{"compound": "GaInSrBa", "space_group": "Amm2, #38", "method": "r2SCAN", "closest In–Ga contact distance [Å]": 2.92, "closest Sr–Ga contact distance [Å]": 3.44, "closest Ba–In contact distance [Å]": 3.54}
{"compound": "VMg3I8", "space_group": "R-3m, #166", "method": "r²SCAN+U+rVV10", "closest V–I contact distance [Å]": 2.88, "closest Mg–I contact distance [Å]": 2.92}
{"compound": "Sn3Pd5Ca", "space_group": "Cmcm, #63", "method": "r2SCAN", "closest Pd–Sn contact distance [Å]": 2.58, "closest Ca–Pd contact distance [Å]": 3.32}
{"compound": "SrCaAg2Cl6", "space_group": "R3", "method": "r²SCAN+rVV10", "closest Ag–Cl contact distance [Å]": 2.67, "closest Ca–Cl contact distance [Å]": 2.72, "closest Sr–Cl contact distance [Å]": 2.85}
{"compound": "Sc2CO", "space_group": "Pmmn, #59", "method": "r2SCAN", "closest Sc–C contact distance [Å]": 2.20, "closest Sc–O contact distance [Å]": 2.28}
{"compound": "Zn2IrNi5", "space_group": "P-1, #2", "method": "r2SCAN", "closest Ni–Zn contact distance [Å]": 2.48, "minimum Ni–Ni interatomic distance [Å]": 2.49, "closest Ni–Ir contact distance [Å]": 2.50}
{"compound": "NpFr5O6", "space_group": "C2/m, #12", "method": "r²SCAN+rVV10", "closest Np–O contact distance [Å]": 2.02, "closest Fr–O contact distance [Å]": 2.95}
{"compound": "LiCuTe", "space_group": "P4/nmm", "method": "r2SCAN", "closest Cu–Te contact distance [Å]": 2.67, "closest Li–Te contact distance [Å]": 2.89}
{"compound": "Al2YLa3", "space_group": "Pmc21, #26", "method": "r2SCAN", "closest La–Al contact distance [Å]": 3.10, "closest Y–Al contact distance [Å]": 3.20}
{"compound": "SnMg5Br12", "space_group": "C2/m, #12", "method": "r²SCAN+rVV10", "closest Mg–Br contact distance [Å]": 2.67, "closest Sn–Br contact distance [Å]": 2.94}
{"compound": "Ag2YSr", "space_group": "Amm2, #38", "method": "r2SCAN", "minimum Ag–Ag interatomic distance [Å]": 3.00, "closest Y–Ag contact distance [Å]": 3.07, "closest Sr–Ag contact distance [Å]": 3.14}
{"compound": "ZrMn12", "space_group": "C2", "method": "r2SCAN", "minimum Mn–Mn interatomic distance [Å]": 2.47, "closest Zr–Mn contact distance [Å]": 2.97}
{"compound": "Sn4PdCo2Se12", "space_group": "C2/m, #12", "method": "r²SCAN+rVV10", "closest Co–Se contact distance [Å]": 2.31, "closest Pd–Se contact distance [Å]": 2.49, "closest Sn–Se contact distance [Å]": 2.54}
{"compound": "Ga2AuTi", "space_group": "P4/mmm, #123", "method": "r2SCAN", "closest Au–Ga contact distance [Å]": 2.80, "closest Ti–Ga contact distance [Å]": 2.80}
{"compound": "Al4AuLaGe2", "space_group": "R-3m, #166", "method": "r2SCAN", "closest Au–Al contact distance [Å]": 2.57, "closest Al–Ge contact distance [Å]": 2.59, "closest La–Ge contact distance [Å]": 3.11}
{"compound": "Ni8B2As", "space_group": "C2/m, #12", "method": "r2SCAN", "closest Ni–B contact distance [Å]": 2.04, "closest Ni–As contact distance [Å]": 2.31}